crystal, theory, remark, activation barrier from the separately adsorbed reactants [eV]
CH3OH* + F* -> CH3O* + HF* on Ru (0001), optB88-vdW//rev-vdW-DF2, the same calculation in rev-vdW-DF2 missed its lab check; a lower minimum lies just before the saddle, 0.22